DFT results

Compound, Space group, System, Method, Remark, Phosphorus Bader net charge at a total defect charge of -3 [e]
orthorhombic Sb₂Se₃, "Pnma, orthorhombic", phosphorus at an interstitial site, r2SCAN+rVV10, this charge state isn't settled, -0.43